Computed values

SevenNet-l3i5+D3(BJ) (machine-learned potential) run on In7GaSe8 (P3m1), neutral Se vacancy (site 8 of 8), 48-atom cell, from the pure elements finished: formation energy E_f = 2.01 eV
DFT-PBEsol run on lanthanum monosilicate (P21/c), Ba on the La site (Ba_La) (7-fold site), 1-in-8 replacement finished: ΔE_sub = 4.16 eV
DFT (LDA) run on CaPt2Au4 (I4/mmm) (remark: doubtful: it includes the strain energy of another functional's geometry) finished: enthalpy of formation = -0.36 eV per atom
hybrid DFT (HSE06) run on MgNb2Rh3 (1 1 0) (P4/mmm), 6.2 Å thin film finished: computed energy gap = 0.00 eV